* 3C-SiC (F-43m), As on Si's site next to a vacancy of Si, in the lowest form on its migration path: HSE06 hybrid DFT (remark: a rival form or path lies close; not checked against measurements) relaxation volume of the defect with charge 0 -6.1 Å³
* tantalum (P4<sub>2</sub>/mnm), migration of the He interstitial, at the highest saddle for diffusion in three dimensions, He next to 3 Ta: r2SCAN meta-GGA (remark: rough, from a coarse k-mesh) relaxation volume 6.6 Å³
* platinum dialuminide (Fm-3m), phosphorus trapped by the platinum vacancy, P next to 8 Al: r2SCAN meta-GGA (remark: rough, from a coarse k-mesh) relaxation volume -0.1 Å³
* C (Fd-3m), B on C's site next to interstitial C, in its lowest form at each charge: DD-r²SCAN V<sub>rel</sub> (q = +1, E<sub>F</sub> = VBM) 11.0 Å³, relaxation volume for q = +1, E<sub>F</sub> at the CBM 11.8 Å³, minimum dE_f/dε over defect orientations for biaxial tensile strain in the (001) plane, q = +1, E<sub>F</sub> at the VBM -693 meV/%, max. slope of formation energy vs. (001) biaxial tensile strain across orientational variants of the defect, q = +1, E<sub>F</sub> = VBM -332 meV/%, strain derivative of the defect formation energy for uniaxial stress along [110] (tensile strain positive), charge state +1, E<sub>F</sub> at the VBM, minimum over defect orientations -343 meV/%, upper limit over orientations of the formation energy vs. tensile strain slope, uniaxial stress along [110], charge +1, Fermi energy at the valence band edge -112 meV/%